First-principles data

BaSrCd₂O₂S₂ [P3m1] by MACE-MPA-0 (machine-learned potential) => lowest optical phonon at the zone centre (negative if imaginary) 38.85 cm⁻¹
Cu₂Al₃ [P3̄m1] by PET-OMAD-S (machine-learned potential) => lowest optical phonon at the zone centre (negative if imaginary) 127.8 cm⁻¹